crystal  space group  system  method  remark  result
ZnSr2PAs  -  (100) surface slab, around 14 Å in thickness, indices relative to the ordered structure's axes  GGA-PBEsol  -  cell parameter a 4.194 Å; b lattice parameter 9.086 Å; mean nearest-neighbour (NN) spacing 2.577 Å; vertical distance between the top and bottom atoms 11.99 Å
Ta4Nb4Pb  Imm2  -  r²SCAN  doubtful: the cells may differ in a second way, such as a distortion that only some of them made, so their differences needn't come from the stated change  cell parameter a 3.430 Å; b lattice parameter 10.27 Å; cell parameter along the c axis 9.584 Å
tetragonal Ir8Cr  #139  -  r²SCAN  -  cell parameter a 8.120 Å; cell parameter along the c axis 3.816 Å; density 20.98 g/cm³; mean nearest-neighbour (NN) spacing 2.654 Å; mean interatomic distance between iridium and its 12 nearest neighbouring atoms 2.709 Å
orthorhombic W3TaS8  #44  P_S defect (site 4 of 4), 1 in every 16 substituted  r2SCAN+D3(BJ)  -  cell parameter a 3.210 Å; b lattice parameter 24.51 Å; cell parameter along the c axis 5.570 Å; average of the 3 shortest interatomic distances from the doping site 2.423 Å; ΔV/V (per-atom volumes) -0.057 %
orthorhombic Al6Mn  -  In_Al defect (site 1 of 3), 1 in every 24 substituted  r²SCAN  -  cell parameter a 7.515 Å; b lattice parameter 6.413 Å; cell parameter along the c axis 8.851 Å; average of the 11 shortest interatomic distances from the doping site 2.827 Å; ΔV/V (per-atom volumes) 1.936 %
Zr2PdZn2  P4/mbm  -  r²SCAN  -  cell parameter a 6.734 Å; cell parameter along the c axis 3.900 Å
tetragonal Ga4NiRh3Ca2  #115  -  r²SCAN  -  cell parameter a 4.147 Å; cell parameter along the c axis 10.23 Å
FrAg2CuSe2  C2/m  Pb substituting for Ag, 1 in 8  r²SCAN  -  cell parameter a 9.387 Å; b lattice parameter 6.092 Å; cell parameter along the c axis 7.232 Å; average of the 6 shortest interatomic distances from the doping site 3.055 Å; ΔV/V (per-atom volumes) 2.195 %